Bi2 Mg2 Sr1 (space group P3̄m1) | GGA-PBEsol | incompressibility: 36 GPa